First-principles data

## UPt2In [I4/mmm], +2% biaxial strain in the (001) plane
OFR2 results
total magnetic moment per atom: 0.00 μB per atom

## HP1-SiS2 [P21/c], -3.6% uniaxial strain along [001], other dimensions held
HSE06+D3 results
computed direct band gap: 4.366 eV
reciprocal of the direction-averaged inverse hole effective mass: 1.256 m_e
E_strained − E_unstrained: 7.229 meV per atom
uniaxial stress σ (positive in tension): -2.707 GPa

## Cs2InCl5 [P4/mmm], +1% uniaxial strain along [100]
DFT-r2SCAN results
effective mass of electrons: 0.66 m_e

## YbPd2 [#227]
PET-OMat-S (machine-learned potential) results
longitudinal sound speed in the polycrystalline material: 3.994 km s⁻¹
transverse elastic wave velocity in the polycrystal: 2.030 km s⁻¹
Debye temperature from elastic wave velocities: 255.9 K

## LaMo2Si2C [#123]
vdW-DF2 results
N(E) within ~0.2 eV of EF: 0.555 states/eV per atom

## Na2TcF6 [P-3m1]
DFT-r2SCAN results
lattice constant a: 5.529 angstrom
c lattice constant: 4.167 angstrom
mass per unit volume: 3.882 g cm⁻³
average nearest-neighbor distance ⟨dNN⟩: 2.037 angstrom

## CaPbCu4O6 [#25]
DFT-r2SCAN results
remark: doubtful: it includes the strain energy of another functional's geometry
E_form: -1.19 eV atom⁻¹

## Ru6AlSi [#123]
PET-OMat-S (machine-learned potential) results
elastic constant C44: 67.94 GPa
Poisson's ratio (Hill): 0.403
longitudinal sound speed in the polycrystalline material: 5.444 km s⁻¹
transverse elastic wave velocity in the polycrystal: 2.195 km s⁻¹
Debye temperature from elastic wave velocities: 308.6 K